First-principles data

InRuSc4 in C2/c, #15 by DFT-r2SCAN -> density 4.78 g/cm³
Cu2FO2 in C2/c, #15 by DFT-r2SCAN -> density 5.36 g/cm³
KBe2B2O4(BO3) in Pmn21 by DFT-r2SCAN -> density 2.30 g/cm³
P2S6Sn2 in C2/m, #12 by r²SCAN+rVV10 -> density 3.21 g/cm³; vs observed: P2S6Sn2 (monoclinic, second modification): density 3.57 g/cm³ (X-ray density)
Al3CePd2 in P6/mmm, #191 by DFT-r2SCAN -> density 6.63 g/cm³
Ca2Mg2Y in Cmmm, #65 by DFT-r2SCAN -> density 2.20 g/cm³
BaP2Pt2 in P4/nmm, #129 by DFT-r2SCAN -> density 9.47 g/cm³
Pd4PtSb3Sr2 in P-4m2, #115 by DFT-r2SCAN -> density 8.65 g/cm³
F6InTiZn in C2/c, #15 by r²SCAN+U -> density 3.81 g/cm³
Cr8FeSe16Zn3 in R3m, #160 by DFT-r2SCAN -> density 5.49 g/cm³
Ag2BiF6 in C2/m, #12 by DFT-r2SCAN (remark: elastically unstable) -> density 5.99 g/cm³
Ba2Pt4AgSn3 in P-4m2 by DFT-r2SCAN -> density 10.5 g/cm³